Calculated properties

Crystal	Space group	System	Method	Remark	Result	measured
TaNb3Mo4	Pmmm	+0.8% uniaxial strain along [010]	DFT-HSE06	-	atomic volume 16.5 A^3/atom	-
intermetallic VRhZn	P4/nmm	ε_biax = -1% in the (001) plane	r2SCAN+D3(BJ)-ATM	doubtful: the average over energy may be far from the value at the Fermi level itself, and can even change the other way	DOS near E_F (about ±0.2 eV) 0.608 states/eV per atom	-
lead cadmium selenide Pb6CdSe7	I4/mmm	ε_biax = +0.5% in the (110) plane	optB88-vdW	-	calculated direct band gap 0.577 eV	-
Hg4STe3	R3m	-	DFT-r2SCAN	-	heat of formation -0.18 eV per atom	-
Ba2Au	R-3m	on the lattice of Ba2Pt	HSEsol	-	calculated VBM–CBM gap 0.00 eV	-
Mg2RuGa	P63/mmc	-	vdW-DF2	-	DOS near E_F (about ±0.2 eV) 0.519 states/eV per atom	-
cadmium arsenide CdAs2	I4_122	under uniaxial strain of -2.4% in the [110] direction	DFT-r2SCAN	-	unit-cell parameter a 7.954 Å; length of lattice vector c 4.757 Å; crystal density 5.791 g/cm³; mean NN distance 2.531 Å; smallest first-neighbour distance of cadmium 2.705 Å; longest Cd bond length in the first coordination shell 2.723 Å	unstrained CdAs2 (tetragonal, I4122): a = 7.95, c = 4.68 Å, density 5.88 g/cm³
intermetallic La4Cu3Zn	P4/mmm	under 8 GPa	DFT-r2SCAN	-	unit-cell parameter a 3.536 Å; length of lattice vector c 14.12 Å; crystal density 7.636 g/cm³; mean NN distance 3.050 Å; average distance from the Cu site to its 14 nearest neighbors 3.251 Å	-